We ran HSE06 (relaxed in HSE06) on the O2 interstitial in melt-quenched amorphous InGaZnO4 (quench rate: 3 K/ps) (at a site beside a void where it rests at charge 0 as a triplet O2 molecule, with O bonded to no metal, and O bonded to no metal) (remark: a learned potential made the glass; not checked against measurements, and a related check on crystals missed; one site in one model) and found that its effective two-electron correlation energy (U_eff) is 0.25 eV. When interstitial C near the interface of SiO2 on the polar faces of 4H-SiC (0.6 Å into the amorphous SiO2 from interface 2, the C face, (000-1), of 4H-SiC against SiO2, bonded to 1 C + 2 O at charge +2, bonded to 1 C + 1 H + 1 O + 1 Si at charge -2) is calculated with r²SCAN (remark: one site in one model; includes a wider rearrangement of the stack; the same calculation in HSE06 missed its lab check), the effective correlation energy U (negative for negative-U behavior), charge state +1 is -0.05 eV and the effective correlation energy U (negative for negative-U behavior), charge state 0 is 3.09 eV.